Calculated properties

* single indium atom on free-standing monolayer 1H-MoS2 with O in place of both S atoms of one column: rev-vdW-DF2 on r²SCAN+rVV10 geometries (remark: not checked against measurements) barrier to pass through the sheet from where it lands 6.76 eV
* one F atom on free-standing monolayer h-BN with a six-atom hole (one ring): rev-vdW-DF2 on r²SCAN+rVV10 geometries (remark: r2SCAN+rVV10 missed the one such barrier measured; the top is no saddle, but the path's highest minimum; only between two bound sites, not for getting free; leaving the opening costs more; partly strain, at r2SCAN+rVV10's lattice constant) barrier to pass through the sheet from where it lands 0.00 eV
* one Cd atom on a free-standing 1H-WS2 sheet with an O impurity on one S site of the upper surface: HSE06+rVV10 on r²SCAN+rVV10 geometries (remark: not checked against measurements) barrier to pass through the sheet from where it lands (from above) 8.05 eV, barrier to pass through the sheet from where it lands (from below) 7.91 eV
* Sc adatom on free-standing 1H-MoTe2 monolayer with a Mo monovacancy: HSE06+rVV10 on r²SCAN+rVV10 geometries (remark: not checked against measurements; a trap on the path costs more to leave; leaving the opening costs more) barrier to pass through the sheet from where it lands 0.01 eV